With PBEsol on rescaled r2SCAN geometries, we obtain for a pair of substitutional silicon (replacing ruthenium) and interstitial carbon atoms in Ru in No. 194 (96-site cell, d<sub>pair</sub> = 3.37 Å, 3 host neighbors in common, CN(C–Ru) = 6) (remark: not checked against measurements; the interaction reaches far, so further shells and periodic images may matter) a binding energy (positive for attraction) of 0.106 eV.
Calculations on the Cu-H pair (Cu on Mo's site and interstitial H) in Mo in Im-3m (108-site supercell, 3.60 Å apart, sharing 1 host neighbour, H beside 4 Mo) with r2SCAN (remark: not checked against measurements) yield a binding energy (positive for attraction) of 0.057 eV.
Calculations on the N_Ni–O_Ni defect pair, with both N and O off-center, in NiSi in No. 62 (MnP-type lattice, 96-site supercell, 2.45 Å apart on sites 2.65 Å apart, with 1 host neighbour(s) in common, N next to 4 Si, O next to 3 Si) with RPBE on rescaled r2SCAN geometries (remark: not checked against measurements; may include binding to the vacancies beside the guests; the interaction reaches far, so further shells and periodic images may matter) yield a binding energy (positive for attraction) of 1.590 eV.